With PBEsol, we obtain for C3GeSi4 (P-43m) (+1.6% biaxial strain in the (001) plane) a calculated band gap of 0.00 eV. Calculations on AgInSn2 (P4/mmm) (+2.25% shear strain between [100] and [001]) with HISS (remark: without LO-TO splitting) yield a top optical phonon of 106 cm-1. With HSE06, we obtain for MgHg2Se3 (P63mc) a calculated smallest direct gap of 0.671 eV and a hole mass (harmonic mean over directions) of 0.185 m_e. Calculations on AgInZr (P6_3/mmc) with r2SCAN yield a density of states within about 0.2 eV of the Fermi level of 0.744 states/eV per atom. With r2SCAN, we obtain for In2Ga3N3Bi2 (R3m) a lowest optical phonon at the zone centre (negative if imaginary) of -30.32 cm⁻¹. Calculations on W4CuAl3 (P3m1) with r2SCAN+SOC yield a density of states within about 0.2 eV of the Fermi level of 0.521 states/eV per atom. With HSE06, we obtain for CuHfSc2 (P4/mmm) (+1% uniaxial strain along [001]) a density of states within about 0.2 eV of the Fermi level of 0.906 states/eV per atom, a mean Fermi velocity of 3.043 10⁵ m/s, an energy relative to the unstrained cell of 0.782 meV/atom and a uniaxial stress, positive in tension of 1.041 GPa. Calculations on Ga2HgSe2Te2 (C2) with PBEsol yield an elastic Debye temperature of 187.4 K. With SCAN+rVV10, we obtain for ReS3TaTe (P3m1) a density of states within about 0.2 eV of the Fermi level of 0.657 states/eV per atom. Calculations on CdLi2Se3SiTe (Cm) with optB88-vdW (remark: doubtful) yield a hole mass (harmonic mean over directions) of 1.011 m_e. With HSE06, we obtain for AlMnRuW (F-43m) a volume of 13.2 Å³/atom. With PET-OMat-S (machine-learned potential), we obtain for Co6GaV3Zn2 (Immm) an energy of formation of -0.20 eV/atom. With WC, we obtain for palladium diantimonide (Pnnm) (-2.4% uniaxial strain along [010]) a density of states within about 0.2 eV of the Fermi level of 0.376 states/eV per atom, an energy relative to the unstrained cell of 5.460 meV/atom and a uniaxial stress, positive in tension of -3.224 GPa. Calculations on Sc4O4IBr3 (Cm) with rVV10 yield an energy of formation of -2.95 eV/atom. With HSE12s, we obtain for Ni2Si2Yb (I4/mmm) (+1.5% biaxial strain in the (100) plane) a calculated band gap of 0.00 eV. Calculations on IrPt2Zn (P4/mmm) with r2SCAN yield a volume of 14.5 Å³/atom. Calculations on C2N2NbTi3 (Cmmm) with AM05 yield a density of states within about 0.2 eV of the Fermi level of 0.366 states/eV per atom. With r2SCAN+rVV10, we obtain for Pb3S4Sn (Amm2) (+1.6% biaxial strain in the (001) plane, other dimensions held) an energy relative to the unstrained cell of 5.436 meV/atom and a mean in-plane stress, positive in tension of 2.066 GPa. With r2SCAN, we obtain for PbHgSeTe (Cm) (remark: doubtful: the gap is so narrow that the bands may be inverted) a mean electron mass of 0.12 m_e. With SevenNet-0 (machine-learned potential), we obtain for B2W2Zr (I4/mmm) a lowest optical phonon at the zone centre (negative if imaginary) of 69.93 cm⁻¹. With TM, we obtain for ordered Mg0.5Cd0.5 (P4/mmm) (on the lattice of PdCd) a density of states within about 0.2 eV of the Fermi level of 0.281 states/eV per atom. With DD-RSH-CAM, we obtain for BeHgS2 (I-42d) a calculated band gap of 2.74 eV. Calculations on AsGa5N2P2 (R3m) with PBEsol yield a density of states within about 0.2 eV of the Fermi level of 0.058 states/eV per atom. With r2SCAN, we obtain for AuPd3W2 (Pmm2) (+1.6% uniaxial strain along [001]) a volume of 15.3 Å³/atom.